DFT results

| crystal | case | theory | remark | initial-state O 1s binding energy relative to the average for oxygen in the defect-free film [eV] | change in the atom's initial-state O 1s binding energy on introducing the defect [eV] |
|---|---|---|---|---|---|
| amorphous InGaZnO4 | O atom (bonded to 1 In, 1 Ga and 1 Zn; 3.30 Å from the defect) at an O vacancy holding two H (charge +2; as one H on metal and a hydroxyl; the missing O was bonded to 2 In and 1 Ga; nearest metals Ga at 1.8 Å, In at 2.1 Å, In at 3.0 Å, Ga at 3.7 Å and Ga at 3.7 Å) | r²SCAN | not checked against measurements; a learned potential made the glass; without the cell's charged background, about 0.2 eV higher per unit of positive charge; with the core hole its sign may differ | -0.53 | 0.01 |